Calculated properties

Pb2SeS [R-3m], temperature: 600, bands: hse06, doping: 20
functional: Boltzmann transport at a constant relaxation time (r2SCAN's bands fitted to HSE06's, with spin-orbit coupling)
constant-relaxation-time thermoelectric power for 10²⁰ holes/cm³ at 600 K: 114 μV K⁻¹
hole m*_cond at p = 10²⁰ cm⁻³ and 600 K: 0.20 mₑ
Fermi surface complexity factor at 600 K for a hole concentration of 10²⁰ cm⁻³: 3.5
(S²σ)_max for hole doping (CRTA, τ = 10 fs, T = 600 K): 21.5 μW/(cm K²)
p-type PF_max (best axis, 600 K, τ = 10 fs): 21.6 μW/(cm K²)
best-to-worst-axis S²σ ratio at 600 K, at the hole concentration that maximizes the best-axis S²σ: 1.0